Simulation summary

FeGaI6 (iron gallium iodide) (Cm); MACE-MPA-0+D3(BJ) (machine-learned potential) (remark: without LO-TO splitting); highest-frequency Γ mode without LO–TO splitting 260 cm⁻¹